DFT results

compound  case  functional  integrated spin density summed over all C sites [electrons]  integrated spin density summed over all N sites [electrons]  integrated spin density summed over all Si sites [electrons]
4H-silicon carbide  C-N pair ($\mathrm{C_{Si}}$–$\mathrm{N_{C}}$), 4H phase, S = 1/2 center at the C h site and Si k site, net charge 0 e, local symmetry close to Cs  PBEsol on HSE06 geometries  0.69  0.02  0.29